Q: What does HSE06 on r2SCAN geometries give for an O atom (bonded to 4 Zn at 1.90 to 2.03 Å) in amorphous InGaZnO4 of low density (4.75 g/cm³) (defect-free, quenched sample 6) (remark: such values missed their lab check; a learned potential made the glass)?
A: The quadrupole coupling C_Q of ¹⁷O is 1.87 MHz.